First-principles data

* adsorbate-free β-Si3N4(0001), N atom (bonded to N, and to N and Si of the surface) of intact adsorbed N2O, coverage 0.67 per nm²: HSE06 ΔSCF on r²SCAN+rVV10 geometries (remark: not checked against measurements; the surface is metastable, as it has a lower form; less sure, as electrons probably drifted into a level that the hole pulls down) N 1s core-electron binding energy shift (ΔCEBE) relative to N bound to N in an isolated N2O molecule -1.12 eV